Simulation summary

Formula, Space group, System, Functional, Result
NaGe3P3, Pmc2_1, -, Boltzmann equation in the hybrid HSE06, "proportion of lattice thermal conductivity due to interband phonon tunnelling at 300 K (Boltzmann transport, HSE06) 2.58 %; HSE06 Boltzmann-transport lattice thermal conductivity anisotropy (highest/lowest direction) at 300 K 12.69; lattice thermal conductivity along the least conductive direction at 300 K (BTE, HSE06) 0.69 W/(m K); HSE06 mean relative line width of the phonon modes at 300 K from the Peierls-Boltzmann equation 1.26 %; average lattice thermal conductivity at 300 K (HSE06) 3.78 W/(m K)"
ordered Mg0.5Zn0.5O, Pna2_1, "temperature: 900, bands: hse06, carriers: electrons, doping: 19", phonons at Γ and the response to a field (r2SCAN), ε_s (AMSET input) 7.0; effective polar optical phonon energy 76 meV
Zr3P, P4_2/n, (1 0 0) face, r2SCAN meta-GGA, surface energy 1.96 J/m^2
CdAl4Sb4S, I-4, -, HSE06 hybrid DFT, calculated E_gap 1.67 eV